Simulation summary

PdPtS₄O₁₀ (No. 2) / rVV10 / formation energy: -0.94 eV atom⁻¹
MnCoAlSn (F-43m) / GGA-PBE / N(E) within ~0.2 eV of E_F: 0.626 states/eV per atom / Fermi velocity averaged over the Fermi surface: 2.874 10⁵ m/s / spin polarization near the Fermi level: -49.13 % / maximum site-projected spin moment: 3.134 μ_B
CrTi₂VC₄ (No. 12), (100) plane strained biaxially by +0.8% / r²SCAN / atomic volume: 9.4 Å3/atom
MgCd₂ZnTe₄ (No. 8), (001) plane strained biaxially by -2% / GGA-PBE / maximum distance from Cd to its first-shell neighbors: 2.838 Å / strain along the (001) plane normal: 2.107 %
Cd2ZnSeTe2 (Imm2), +3% biaxial strain in the (100) plane, other dimensions held / r²SCAN / calculated bandgap energy: 0.75 eV
Ga2TeSe (P-3m1), -3.6% uniaxial strain along [0001], other dimensions held / r2SCAN+D4 / strain energy: 3.896 meV atom⁻¹ / uniaxial stress (+ tensile, − compressive): -1.252 GPa
Hg₂Cd (No. 139) / GGA-PBEsol / N(E) within ~0.2 eV of E_F: 0.295 states/eV per atom
RhCo₄ (No. 139) / MACE-MPA-0 (machine-learned potential) / modulus of rigidity (Hill average): 103.7 GPa / aggregate Young's modulus Y (VRH): 267.3 GPa / elastic stiffness constant C11: 360.8 GPa / elastic stiffness constant C12: 89.87 GPa / elastic stiffness constant C13: 180.7 GPa / elastic stiffness constant C33: 275.8 GPa